Within HSE06+D3, Se2S (P21) (at 8 GPa) is found to have a theoretical band gap Eg of 1.94 eV.

Within HISS, GdNiO2 (P4/mmm) is found to have a theoretical band gap Eg of 0.00 eV.

LaBiAl₂O₆ (P3̄m1) was studied in DFT-PBEsol, where its theoretical band gap Eg equals 2.12 eV.

Within DFT-HSE06, Ti₃VMo₄Pd₄ (I4mm) is found to have a theoretical band gap Eg of 0.00 eV.

GeCu2O4 (C2/c) (-0.5% biaxial strain in the (110) plane) was studied in DFT-r2SCAN, where its theoretical band gap Eg equals 0.88 eV.

Within r²SCAN+rVV10, Ni₂CuAuSe₈ (C2/m) (lattice fixed to that of Ni₂CuAuTe₈) is found to have a theoretical band gap Eg of 0.00 eV.

LaNiNb₂O₇F (P4/mmm) was studied in DFT-HSE06, where its theoretical band gap Eg equals 3.04 eV.

Within LDA (VWN), NbIr2 (Cmcm) (on the lattice of CrIr2) is found to have a theoretical band gap Eg of 0.00 eV.

HgPbSSe (P2/m) (external pressure of 4.5 GPa) was studied in HLE17, where its theoretical band gap Eg equals 0.29 eV.

Within DFT-PBEsol, NbMoSi₃C₅ (P3m1) is found to have a theoretical band gap Eg of 0.00 eV.

PdSbSe (P213) was studied in DFT-r2SCAN, where its theoretical band gap Eg equals 0.00 eV. In experiments on PdSbSe (phase not stated), the band gap is 0 eV (a metal, no gap).

Within DD-RSH-CAM, Ti2P2O9 (P21/c) (+1.6% uniaxial strain along [010], other dimensions held) is found to have a theoretical band gap Eg of 7.34 eV.

anticotunnite Li₂O was studied in DFT-HSE06, where its theoretical band gap Eg equals 7.55 eV. Experiment gives Li2O (Fm-3m) a band gap of 8.0 eV (single crystal).

Within DFT-HSE06, LaSeI (Pnma) is found to have a theoretical band gap Eg of 3.71 eV.

Within TASK, NbW₃SSe₇ (P3m1) is found to have a theoretical band gap Eg of 0.00 eV.

Mo2In2C (P63/mmc) (+2% biaxial strain in the (0001) plane, other dimensions held) was studied in BEEF-vdW, where its theoretical band gap Eg equals 0.00 eV.